Crystal & Case & Functional & Remark & Result \\
\hline
amorphous Ga-Zn oxide (Ga:Zn = 1:5) & Zn atom (neighbours O at 1.94, 1.95, 1.98 and 2.00 Å; nearest metal Zn at 2.70 Å; 4.2 Å from the defect) at an O vacancy (charge +1; the missing O was bonded to 2 Ga and 1 Zn; nearest metals Ga at 1.4 Å, Ga at 1.7 Å, Zn at 2.6 Å, Zn at 3.1 Å and Zn at 3.2 Å) & LAK on r2SCAN geometries & a learned potential made the glass; the structure isn't a minimum in HSE06; this form is never the stable one in HSE06 & net s spin on the atom (in its PAW sphere) 0.002 electrons; net p spin on the atom (in its PAW sphere) 0.005 electrons; net d spin on the atom (in its PAW sphere) 0.006 electrons \\
a-InGaZnO$_{4}$ obtained at a quenching rate of 270 K ps⁻¹ & Ga atom (neighbours O at 1.81, 1.87 and 1.88 Å; H at 1.62 Å; nearest metal Zn at 2.83 Å; 1.62 Å from the defect) at an O vacancy holding one H (charge 0; as H on metal; the missing O was bonded to 2 In and 1 Ga; nearest metals Ga at 1.7 Å, In at 2.3 Å, In at 3.3 Å, Ga at 3.5 Å and Zn at 3.7 Å) & r²SCAN & a learned potential made the glass; this form is never the stable one in HSE06 & net s spin on the atom (in its PAW sphere) 0.003 electrons; net p spin on the atom (in its PAW sphere) 0.004 electrons; net d spin on the atom (in its PAW sphere) 0.001 electrons \\
a-InGaZnO (In:Ga:Zn = 2:1:2) & H atom (neighbours Ga at 1.75 Å (which has 4 O), Ga at 1.87 Å (4 O); nearest O at 2.56 and 2.60 Å) at an O vacancy holding one H (charge 0; as H on metal; the missing O was bonded to 2 In and 1 Ga; nearest metals Ga at 1.6 Å, In at 1.8 Å, In at 3.2 Å, Ga at 3.2 Å and Zn at 3.5 Å) & r²SCAN & a learned potential made the glass; this form is never the stable one in HSE06 & net s spin on the atom (in its PAW sphere) 0.029 electrons \\
amorphous In-Ga-Zn oxide (In:Ga:Zn = 2:1:1) & In atom (neighbours O at 2.07, 2.08, 2.11, 2.16 and 2.24 Å; nearest metal Zn at 3.12 Å; 3.38 Å from the defect) at interstitial H (charge 0; as H on metal; nearest metals In at 1.9 Å, Ga at 2.5 Å, In at 3.0 Å, Zn at 3.2 Å and In at 3.3 Å) & HSE06 on r2SCAN geometries & a learned potential made the glass; the structure isn't a minimum in HSE06; this form is never the stable one in HSE06 & net s spin on the atom (in its PAW sphere) -0.002 electrons; net p spin on the atom (in its PAW sphere) -0.002 electrons; net d spin on the atom (in its PAW sphere) 0.000 electrons \\
a-InGaZnO (In:Ga:Zn = 4:1:1) & H atom (neighbours In at 2.20 Å (which has 6 O); nearest O at 2.30 and 2.39 Å) with the most spin in its sphere at interstitial H (charge 0; as H on metal; nearest metals In at 2.2 Å, In at 2.6 Å, Ga at 2.6 Å, In at 2.7 Å and In at 3.0 Å) & HSE06 on r2SCAN geometries & a learned potential made the glass; the structure isn't a minimum in HSE06; this form is never the stable one in HSE06 & net s spin on the atom (in its PAW sphere) 0.302 electrons \\
amorphous Ga$_{2}$O$_{3}$ & O atom (neighbours Ga at 1.83 Å (which has 4 O), Ga at 2.05 Å (6 O), Ga at 2.08 Å (4 O), Ga at 2.14 Å (5 O); 2.99 Å from the defect) at an O vacancy (charge +1; the missing O was bonded to 3 Ga; nearest metals Ga at 1.9 Å, Ga at 2.3 Å, Ga at 2.9 Å, Ga at 3.2 Å and Ga at 3.5 Å) & HSE06 on r2SCAN geometries & a learned potential made the glass; this form is never the stable one in HSE06 & net s spin on the atom (in its PAW sphere) 0.007 electrons; net p spin on the atom (in its PAW sphere) 0.041 electrons \\
amorphous In-Zn oxide (In:Zn = 1:2) & O atom (neighbours Zn at 1.97 Å (which has 4 O), Zn at 2.03 Å (5 O), In at 2.18 Å (5 O), In at 2.26 Å (6 O); 2.44 Å from the defect) at interstitial H (charge 0; as H on metal; nearest metals Zn at 1.7 Å, Zn at 1.8 Å, In at 2.3 Å, In at 2.7 Å and Zn at 3.5 Å) & LAK on r2SCAN geometries & a learned potential made the glass; this form is never the stable one in HSE06 & net s spin on the atom (in its PAW sphere) 0.003 electrons; net p spin on the atom (in its PAW sphere) 0.071 electrons \\
a-InGaZnO (In:Ga:Zn = 3:1:2) & H atom (neighbours Zn at 1.73 Å (which has 4 O), In at 1.87 Å (5 O); nearest O at 2.36 and 2.39 Å) at interstitial H (charge 0; as H on metal; nearest metals Zn at 1.7 Å, In at 1.9 Å, In at 2.8 Å, Zn at 2.9 Å and Zn at 3.0 Å) & r²SCAN & a learned potential made the glass; the structure isn't a minimum in HSE06; this form is never the stable one in HSE06 & net s spin on the atom (in its PAW sphere) 0.093 electrons \\